Calculated properties

| Compound | Space group | Case | Method | Result |
|---|---|---|---|---|
| Ga3N2P | P63mc | C substituting for N (site 1 of 2), 25% C | PBEsol | lattice parameter along the a axis 3.349 Å; unit cell dimension c 17.38 Å; doped-site bond distance d$_{avg}$, averaged over the 4 nearest neighbours 1.989 Å; per-atom volume change ΔV/V$_0$ 0.568 % |
| Al$_4$PAs$_3$ | Pmm2, no. 25 | point defect Sb$_{As}$ (site 2 of 2), 1 in 12 | r2SCAN | lattice parameter along the a axis 3.998 Å; lattice parameter b 8.000 Å; unit cell dimension c 5.653 Å; doped-site bond distance d$_{avg}$, averaged over the 4 nearest neighbours 2.612 Å; per-atom volume change ΔV/V$_0$ 1.643 % |